Simulation summary

Q: What does r2SCAN give for Cr₃Fe₃Ir₂N₂ [Fmmm, no. 69] (remark: doubtful: the cell and its end members may not have kept one structure)?
A: The mixing enthalpy with respect to Pm3̄m Cr₃IrN and Pm3̄m Fe₃IrN is 17.16 meV/atom.